DFT-r2SCAN gives a Zn atom (bonded to 4 O; 3.58 Å from the defect) at an O vacancy (charge +2; the missing O was bonded to 2 In and 2 Zn; nearest metals In at 2.4 Å, Zn at 2.4 Å, In at 2.4 Å, Zn at 2.5 Å and Zn at 3.2 Å) in InGaZnO4 quenched into the amorphous state at 270 K ps⁻¹ (remark: such values missed their lab check; a learned potential made the glass; the sign means little, as η is near 1) a ⁶⁷Zn NMR quadrupolar coupling parameter C_Q of -22.9 MHz and a quadrupolar asymmetry parameter η_Q of 0.95.